{"compound": "Mg5 O6 Zn1", "space_group": "P31m, trigonal", "system": "shear strain of +0.75% between the [11-20] and [0001] directions", "method": "MACE-MPA-0+D3(BJ) (machine-learned potential)", "energy relative to the unstrained cell [meV/atom]": 0.103, "shear stress [GPa]": 0.374}
{"compound": "Mo1 S1 Se1", "space_group": "P-3m1, trigonal", "system": "ε_biax = -4.5% in the (0001) plane, all other strains zero", "method": "PBE+D3(BJ)", "energy relative to the unstrained cell [meV/atom]": 66.72, "mean in-plane stress, positive in tension [GPa]": -13.90}